DFT results

SevenNet-0 (machine-learned potential) run on Ba2PdCuP2 (P-6m2) finished: lowest optical phonon frequency at Γ (imaginary shown as negative) = 51.23 cm-1
WC run on Co2Ga3 (P-3m1, no. 164) finished: density of states within about 0.4 eV of the Fermi energy = 0.775 states/eV per atom
rev-vdW-DF2 run on antiperovskite Sr3SnO (Pm-3m, no. 221), substitutional arsenic impurity at the tin site (As_Sn), 1 in 7 (remark: doubtful: it includes the strain energy of another functional's geometry) finished: substitutional energy = -0.05 eV
HSE06 run on CaY8 (I4/mmm), neutral N interstitial, 27-atom cell finished: density of states within about 0.4 eV of the Fermi energy = 1.334 states/eV per atom
LDA run on TaW4Mo5 (P4/mmm, no. 123) (remark: doubtful) finished: density of states within about 0.2 eV of the Fermi energy = 0.594 states/eV per atom
EAM (force field) run on Ta3W2Mo (P3m1, no. 156) (remark: without LO-TO splitting) finished: maximum zone-center phonon frequency (no LO-TO splitting) = 212 cm-1
rev-vdW-DF2 run on WSi (P4/nmm, no. 129), (101)-oriented surface, 11.0 Å film (remark: doubtful: it includes the strain energy of another functional's geometry) finished: specific surface energy = 2.85 J m-2
r2SCAN run on ZrMoTe4 (Cm, no. 8), ultrathin sheet, 1 layer (remark: doubtful: the average over energy may be far from the value at the Fermi level itself, and can even change the other way) finished: density of states within about 0.2 eV of the Fermi energy = 0.644 states/eV per atom